compound & symmetry & functional & avg. NN distance at the K site (4 neighbors) [Å] \\
\hline
KAgCl₂ & Cm, #8 & DFT-PBEsol & 2.923 \\
KCuH₂O₂ & C2, #5 & DFT-PBEsol & 2.654 \\